We ran HSE06@PBE on a sheet of Re3S4Cl (P-1) (1 layer) and found that its ionization energy is 7.19 eV. We ran MS2 on a two-dimensional crystal of CdCl2-type CdBr2 (3 layers thick) and found that its ionization energy is 7.46 eV.